Computed values

crystal & symmetry & system & theory & theoretical E$_{gap}$ [eV] & observed \\
\hline
Fe$_{2}$Pt$_{2}$Ni$_{3}$ & Cmmm & +1% strain applied along the [100] axis & PBEsol & 0.00 & - \\
β-quartz silicon(IV) oxide & - & - & HSE06@PBE & 7.45 & SiO2 (α-quartz, P3121): band gap 8.9 eV \\
PtCu$_{2}$Al$_{3}$ & P$\bar{3}$m1 & - & BEEF-vdW & 0.00 & - \\
Mg$_{2}$ZnAl & P4mm & - & SOGGA & 0.00 & - \\
Gd$_{3}$Pt$_{2}$AuIn$_{3}$ & P$\bar{6}$2m & keeping the La$_{3}$Pt$_{2}$AuIn$_{3}$ lattice & PBEsol+U & 0.00 & - \\
Ag$_{3}$Cu$_{4}$ & I4/mmm & -2% (001) biaxial strain & r2SCAN & 0.00 & - \\
V6CSb & R-3 & - & HISS & 0.00 & - \\
Co$_{4}$SiGe & Pmc2$_{1}$ & - & WC & 0.00 & - \\